First-principles data

At the DFT-r2SCAN level, Zn2SnO4 (P4122) doped with 3.1×10^21 cm^-3 Ti on Zn sites (12.5% substitution) (periodically repeated neutral dopants, site with 6 O neighbors, r2SCAN lattice constants of the pristine host, no SOC) (remark: the same calculation in HSE06 missed its lab check) shows a Burstein–Moss shift of the undoped host at the same electron concentration in the rigid-band approximation of 1.912 eV, an electron effective mass from the plasma frequency (undoped host, rigid bands, same n) of 0.591 m_0 and an unscreened intraband plasma energy ħω_p of the dopant-free host with the Fermi level rigidly shifted to the same electron density of 2.68 eV.
At the TASK on r2SCAN geometries level, ZnSe (F-43m) with Li on 6.25% of the Zn sites (1.4×10²¹ cm⁻³) (periodic array of neutral dopants, at the undoped r2SCAN lattice, no spin-orbit coupling) (remark: the same calculation in HSE06 missed its lab check) shows a blue shift of the absorption edge of 0.556 eV, a m*_opt (holes) of 0.770 m_0 and a Drude plasma frequency of 1.57 eV.
At the LAK on r2SCAN geometries level, crystalline germanium (Fd-3m) with 3.4×10²⁰ cm⁻³ of vanadium impurities occupying 0.781% of the lattice sites (neutral dopants in a periodic supercell, undoped r2SCAN lattice parameters, without SOC, CBM taken at L) (remark: the same calculation in HSE06 missed its lab check) shows a blue shift of the absorption edge of 0.391 eV, a m*_opt (holes) of 0.322 m_0 and a Drude plasma frequency of 1.21 eV.
At the DFT-r2SCAN level, GaAs (F-43m) with Sn on 6.25% of the As sites (1.4×10²¹ cm⁻³) (periodic array of neutral dopants, at the undoped r2SCAN lattice, no spin-orbit coupling) (remark: the same calculation in HSE06 missed its lab check) shows a blue shift of the absorption edge of 0.407 eV.